HSE06 hybrid DFT run on Hf4PtS8TeSe, two-dimensional (2D) nanosheet finished: E_vac − E_CBM = 4.76 eV
revTPSS run on MgI2O6 (P3), sheet, 1 layer (remark: doubtful) finished: E_vac − E_CBM = 5.81 eV
HSE06@PBE run on hexagonal GaS (P-6m2), two-dimensional (2D) nanosheet, 4-layer finished: E_vac − E_CBM = 3.74 eV
r2SCAN meta-GGA run on (100)-oriented orthorhombic InGaAs2 surface (Pmn21), thickness t = 16.5 Å finished: E_vac − E_CBM = 4.08 eV
HSE06@PBE run on (010)-oriented monoclinic Ge2SiN4 surface (P21/m), thickness t = 7.5 Å finished: E_vac − E_CBM = 4.49 eV
r2SCAN+D4 run on rhombohedral Sb2SeTe2 (R3m), two-dimensional (2D) nanosheet, 1 monolayer (remark: doubtful) finished: E_vac − E_CBM = 4.09 eV
DFT (PBE) run on (010)-oriented monoclinic InGaAlP3 surface (Cm), thickness t = 8.0 Å finished: E_vac − E_CBM = 4.03 eV
HSE06@PBE run on (110)-oriented cubic CaMgGe surface (F-43m), thickness t = 9.6 Å finished: E_vac − E_CBM = 2.75 eV
rev-vdW-DF2 run on GeC5 (P3m1), (11-20) surface, 5.5 Å film finished: E_vac − E_CBM = 5.05 eV
vdW-DF-cx run on monoclinic Sn2GeSe6 (C2/m), two-dimensional (2D) nanosheet, 2-layer finished: E_vac − E_CBM = 5.63 eV
PBE+rVV10L run on rhombohedral Ga2TeSe (R3m), two-dimensional (2D) nanosheet, 3-layer (remark: doubtful) finished: E_vac − E_CBM = 3.94 eV
HSE06 hybrid DFT run on (10-11)-oriented trigonal TiO2 surface (P3121), thickness t = 3.9 Å finished: E_vac − E_CBM = 4.40 eV; vs experiment: TiO2 (phase not stated): electron affinity 4.1 eV
DFT-LDA run on (010)-oriented orthorhombic CdSb surface (Pbca), thickness t = 12.4 Å finished: E_vac − E_CBM = 4.15 eV
DFT (PBEsol) run on (100)-oriented rutile GeO2 surface (P42/mnm), thickness t = 13.3 Å finished: E_vac − E_CBM = 6.47 eV
TPSS run on (100)-oriented orthorhombic InGa2N3 surface (Cmc21), thickness t = 5.0 Å finished: E_vac − E_CBM = 4.62 eV
DFT (PBEsol) run on (11-20)-oriented hexagonal AlVC2 surface (P63mc), thickness t = 8.2 Å finished: E_vac − E_CBM = 4.13 eV
DFT (PBE) run on W3S4Se2, two-dimensional (2D) nanosheet (remark: doubtful) finished: E_vac − E_CBM = 4.03 eV
PBEsol+D3(BJ) run on (11-20)-oriented rhombohedral Mg2HgZn2Te5 surface (R3m), thickness t = 9.0 Å finished: E_vac − E_CBM = 3.49 eV
DFT-LDA run on (110)-oriented chalcopyrite CdGeAs2 surface, thickness t = 8.4 Å finished: E_vac − E_CBM = 4.44 eV
DFT (PBEsol) run on (100)-oriented monoclinic Cd2ZnS3 surface (C2), thickness t = 6.0 Å finished: E_vac − E_CBM = 4.03 eV
DFT (PBE) run on (11-20)-oriented trigonal MgZnO2 surface (P3m1), thickness t = 4.9 Å finished: E_vac − E_CBM = 2.98 eV
HSEsol run on (11-20)-oriented trigonal InAlAsSb surface (P3m1), thickness t = 6.5 Å finished: E_vac − E_CBM = 4.27 eV
HSE06@PBE run on (010)-oriented monoclinic SrSO3 surface (P21/m), thickness t = 15.7 Å finished: E_vac − E_CBM = 1.35 eV
BLYP run on (010)-oriented orthorhombic ZrO2 surface (Pnma), thickness t = 8.0 Å finished: E_vac − E_CBM = 2.54 eV; vs experiment: ZrO2 (phase not stated): electron affinity 2.5 eV